Q: What does r2SCAN-D4//ωB97X-D3(BJ) give for the gas-phase ion-pair formation e⁻ + MgH(NEt2) → MgH⁻ + NEt2⁺ (rearranged) + e⁻ (remark: not checked against measurements)?
A: The thermochemical threshold energy at 0 K is 7.33 eV.

Task: estimate the ωB97M-V//ωB97X-D3(BJ) result for the gas-phase ion-pair formation e⁻ + Sn(OH)(iPr-amd) → Sn(iPr-amd)⁺ + OH⁻ + e⁻ (iPr-amd: N,N'-diisopropylacetamidinato) (remark: not checked against measurements).
Answer: thermochemical threshold energy at 0 K 7.71 eV

Q: What does r2SCAN-D4//ωB97X-D3(BJ) give for the gas-phase ion-pair formation e⁻ + SiF2(SMe) → SiF2⁻ + SMe⁺ (rearranged) + e⁻ (remark: not checked against measurements)?
A: The thermochemical threshold energy at 0 K is 9.40 eV.

Q: What does B2GP-PLYP-D3(BJ)//ωB97X-D3(BJ) give for the gas-phase dissociative electron attachment e⁻ + Hf(SiCl3)(NMe2)3 → Hf(SiCl3)(NMe2)2 + NMe2⁻ (remark: not checked against measurements)?
A: The thermochemical threshold energy at 0 K is 4.17 eV.

Q: What does ωB97M-V//ωB97X-D3(BJ) give for the gas-phase dissociative ionization e⁻ + MgH(NEt2) → Mg(NEt2)⁺ (rearranged) + H + 2 e⁻ (remark: not checked against measurements)?
A: The thermochemical threshold energy at 0 K is 9.60 eV.

Q: What does B2GP-PLYP-D3(BJ)//ωB97X-D3(BJ) give for the gas-phase dissociative ionization e⁻ + Zr(NMe2)4 → Zr(NMe2)3 + NMe2⁺ (rearranged) + 2 e⁻ (remark: not checked against measurements)?
A: The thermochemical threshold energy at 0 K is 9.61 eV.

Q: What does CCSD(T)//ωB97X-D3(BJ) give for the gas-phase reaction e + Te(CF3)2 → CF3⁺ + Te(CF3) + 2e (remark: not checked against measurements)?
A: The thermochemical threshold energy at 0 K is 11.18 eV.

Q: What does B2GP-PLYP-D3(BJ)//ωB97X-D3(BJ) give for the gas-phase ion-pair formation e⁻ + GeMe3(dmp) → GeMe2(dmp)⁺ + CH3⁻ + e⁻ (dmp: 3-dimethylaminopropyl) (remark: not checked against measurements)?
A: The thermochemical threshold energy at 0 K is 7.35 eV.

Task: estimate the PBE0-D3(BJ)//ωB97X-D3(BJ) result for the gas-phase dissociative ionization e⁻ + HfBr(NMe2) → HfBr + NMe2⁺ (rearranged) + 2 e⁻ (remark: not checked against measurements; the spin-orbit correction may lower a closed shell slightly too much).
Answer: thermochemical threshold energy at 0 K 9.98 eV

Task: estimate the B2GP-PLYP-D3(BJ)//ωB97X-D3(BJ) result for the NiPr2⁻ + VCl3 fragmentation channel in DEA to gaseous VCl3(NiPr2) (remark: not checked against measurements; spin-contaminated).
Answer: thermochemical threshold energy at 0 K 1.64 eV

Task: estimate the ωB97M-V//ωB97X-D3(BJ) result for the gas-phase dissociative electron attachment e⁻ + La(OH)(OEt)2 → La(OEt)2 + OH⁻ (remark: not checked against measurements).
Answer: thermochemical threshold energy at 0 K 3.52 eV

Task: estimate the r2SCAN-D4//ωB97X-D3(BJ) result for the gas-phase dissociative ionization e⁻ + RhCp(vtms)(CO) → RhCp(CO)⁺ + SiMe3(vinyl) + 2 e⁻ (vtms: vinyltrimethylsilane) (remark: not checked against measurements).
Answer: thermochemical threshold energy at 0 K 9.03 eV

Task: estimate the PBE0-D3(BJ)//ωB97X-D3(BJ) result for the gas-phase dissociative ionization e⁻ + GeMe3(dmp) → GeMe2(dmp)⁺ + CH3 + 2 e⁻ (dmp: 3-dimethylaminopropyl) (remark: not checked against measurements).
Answer: thermochemical threshold energy at 0 K 7.37 eV

Task: estimate the PBE0-D3(BJ)//ωB97X-D3(BJ) result for the gas-phase dissociative ionization e⁻ + Y(iPr-fmd)3 → Y(iPr-fmd)2⁺ + iPr-fmd + 2 e⁻ (iPr-fmd: N,N'-diisopropylformamidinato) (remark: not checked against measurements).
Answer: thermochemical threshold energy at 0 K 9.08 eV

Task: estimate the B2GP-PLYP-D3(BJ)//ωB97X-D3(BJ) result for the gas-phase dissociative ionization e⁻ + Se(NH2)(OtBu) → Se(OtBu) + NH2⁺ + 2 e⁻ (remark: not checked against measurements).
Answer: thermochemical threshold energy at 0 K 13.56 eV

Task: estimate the CCSD(T)//ωB97X-D3(BJ) result for the gas-phase dissociative electron attachment e⁻ + SnMe2(iPr) → SnMe2 + iPr⁻ (remark: not checked against measurements).
Answer: thermochemical threshold energy at 0 K 1.61 eV

Q: What does B2GP-PLYP-D3(BJ)//ωB97X-D3(BJ) give for the gas-phase ion-pair formation e⁻ + Cu(acac)(thf) → Cu(acac)⁻ + THF⁺ + e⁻ (acac: acetylacetonato, thf: tetrahydrofuran) (remark: not checked against measurements)?
A: The thermochemical threshold energy at 0 K is 10.01 eV.

Task: estimate the PBE0-D3(BJ)//ωB97X-D3(BJ) result for the hfac⁺ (rearranged) + CuF + 2 e⁻ dissociative-ionization channel of e⁻ + CuF(hfac) in the gas phase (hfac: hexafluoroacetylacetonato) (remark: not checked against measurements).
Answer: thermochemical threshold energy at 0 K 13.44 eV

Task: estimate the ωB97M-V//ωB97X-D3(BJ) result for the gas-phase dissociative ionization e⁻ + Cr(CO)5(CNMe) → Cr(CO)4(CNMe)⁺ + CO + 2 e⁻ (CNMe: methyl isocyanide) (remark: far from the other functionals; the double hybrid and the other functionals disagree; a ground state's spin is unsure).
Answer: thermochemical threshold energy at 0 K 8.13 eV

Q: What does B2GP-PLYP-D3(BJ)//ωB97X-D3(BJ) give for the gas-phase dissociative electron attachment e⁻ + SeH(NEt2) → Se(NEt2) + H⁻ (remark: not checked against measurements)?
A: The thermochemical threshold energy at 0 K is 2.07 eV.

Task: estimate the PBE0-D3(BJ)//ωB97X-D3(BJ) result for the gas-phase reaction e + Mn(SiH3)(CO)5 → CO⁺ + Mn(SiH3)(CO)4 + 2e (remark: not checked against measurements).
Answer: thermochemical threshold energy at 0 K 15.93 eV

Q: What does r2SCAN-D4//ωB97X-D3(BJ) give for the gas-phase dissociative electron attachment e⁻ + Zr(OMe)4(NHMe2) → Zr(OMe)3(NHMe2)⁻ + OCH3 (remark: not checked against measurements)?
A: The thermochemical threshold energy at 0 K is 4.71 eV.

Task: estimate the PBE0-D3(BJ)//ωB97X-D3(BJ) result for the gas-phase dissociative electron attachment e⁻ + PdH(hfac) → Pd(hfac)⁻ + H (hfac: hexafluoroacetylacetonato) (remark: not checked against measurements).
Answer: thermochemical threshold energy at 0 K 0.32 eV

Q: What does ωB97M-V//ωB97X-D3(BJ) give for the gas-phase dissociative ionization e⁻ + Mg(NEtMe)2 → Mg(NEtMe) + NEtMe⁺ (rearranged) + 2 e⁻ (remark: not checked against measurements)?
A: The thermochemical threshold energy at 0 K is 8.24 eV.

Q: What does r2SCAN-D4//ωB97X-D3(BJ) give for the gas-phase ion-pair formation e⁻ + W(CO)4(thf) → W(CO)3(thf)⁻ + CO⁺ + e⁻ (thf: tetrahydrofuran) (remark: not checked against measurements)?
A: The thermochemical threshold energy at 0 K is 14.94 eV.

Task: estimate the ωB97M-V//ωB97X-D3(BJ) result for the hfac⁺ (rearranged) + Pd(NH2) + 2 e⁻ dissociative-ionization channel of e⁻ + Pd(NH2)(hfac) in the gas phase (hfac: hexafluoroacetylacetonato) (remark: not checked against measurements).
Answer: thermochemical threshold energy at 0 K 13.02 eV

Q: What does PBE0-D3(BJ)//ωB97X-D3(BJ) give for the gas-phase ion-pair formation e⁻ + Mg(OH)(dmap) → Mg(OH)⁻ + dmap⁺ (rearranged) + e⁻ (dmap: 1-dimethylamino-2-propoxo) (remark: not checked against measurements)?
A: The thermochemical threshold energy at 0 K is 7.91 eV.

Q: What does PBE0-D3(BJ)//ωB97X-D3(BJ) give for the gas-phase dissociative ionization e⁻ + Ir(NMe2)3 → Ir(NMe2)2 + NMe2⁺ (rearranged) + 2 e⁻ (remark: not checked against measurements)?
A: The thermochemical threshold energy at 0 K is 8.84 eV.

Task: estimate the CCSD(T)//ωB97X-D3(BJ) result for the gas-phase dissociative ionization e⁻ + VEtCl3 → VEtCl2⁺ + Cl + 2 e⁻ (remark: not checked against measurements; some of this molecule's thresholds have a large triples correction).
Answer: thermochemical threshold energy at 0 K 11.49 eV

Task: estimate the r2SCAN-D4//ωB97X-D3(BJ) result for the neutral-Cl-loss channel of dissociative electron attachment to gaseous MoCl5(py), giving MoCl4(py)⁻ (py: pyridine) (remark: not checked against measurements).
Answer: thermochemical threshold energy at 0 K -0.33 eV

Q: What does B2GP-PLYP-D3(BJ)//ωB97X-D3(BJ) give for the gas-phase dissociative electron attachment e⁻ + Co(CO)2(NO)(SMe2) → Co(CO)2(NO)⁻ + Me2S (remark: not checked against measurements)?
A: The thermochemical threshold energy at 0 K is -0.35 eV.

Task: estimate the CCSD(T)//ωB97X-D3(BJ) result for the gas-phase dissociative ionization e⁻ + Hf(NMe2)(OH)3 → Hf(OH)3 + NMe2⁺ (rearranged) + 2 e⁻ (remark: not checked against measurements).
Answer: thermochemical threshold energy at 0 K 9.72 eV